{"compound": "CuLa2", "space_group": "Pnnm", "method": "MACE-MPA-0 (machine-learned potential)", "ΔEf [eV atom⁻¹]": 0.1}
{"compound": "K2PbSb2", "space_group": "Ibam", "method": "rev-vdW-DF2", "ΔEf [eV atom⁻¹]": -0.2}